Calculated properties

At the DFT-r2SCAN level, SnTe$_2$ (tin ditelluride) in Fd-3m ((001) biaxial strain, ε$_∥$ = +3%, ε$_⊥$ = 0) shows a N(E) within ~0.4 eV of E$_F$ of 0.529 states/eV per atom.
According to DFT-PBEsol, Ti$_2$TaCo$_3$ in Cm (under uniaxial strain of -2.4% in the [001] direction, other dimensions fixed) has a N(E) within ~0.4 eV of E$_F$ of 0.977 states/eV per atom, an E(ε) − E(0) of 6.104 meV/atom and a uniaxial stress (+ tensile, − compressive) of -6.349 GPa.